Simulation summary

compound	space group	case	functional	density of electronic states g(E) within roughly 0.4 eV on either side of the Fermi level [states/eV per atom]
Hf5Ta2C7	C2/m	N_C center (site 4 of 4), substitution level 1/21	BEEF-vdW	0.228
TaAuZn2	Cmmm	-	BEEF-vdW	0.394
SnTe3	P4/mmm	-	r2SCAN+SOC	0.454
Rh4PtAl5	P4/mmm	neutral Va_Al center (site 3 of 3), 40 atoms per supercell	optPBE-vdW	0.298
Be17Hf2	R-3m	Ta_Hf center, substitution level 1/4	PBEsol	0.160
Y2Pt3CuGe4	P-4m2	neutral Va_Ge center (site 1 of 3), 30 atoms per supercell	LDA	0.451
YPd3S4	Pm-3n	P_S center, substitution level 1/16	HISS	0.233
Pd9Au2Zn	P4/mmm	Pt_Pd center (site 2 of 4), substitution level 1/36	PBEsol	1.057